First-principles data

Q: What does PET-OMAD-S (machine-learned potential) give for Al₅Bi₂AsSb₂ (R3m)?
A: The E_f is -0.05 eV/atom.